Simulation summary

compound	space group	method	m_spin(Eu) [Bohr magnetons]	observed
rock-salt europium monotelluride	-	revPBE	6.88	ordered moment 6.94 μB (NaCl type, for Eu, extrapolated to 0 K)
CdEuGeSe4	Ama2	vdW-DF3-opt2	6.75	-